DFT results

## orthorhombic C16H8Te3 (P212121, No. 19)
r2SCAN+rVV10 results
atomic volume: 13.4 Å^3/atom

## orthorhombic C4H12Si (Pnma, No. 62), at p = 6 GPa
rVV10 results
atomic volume: 6.9 Å^3/atom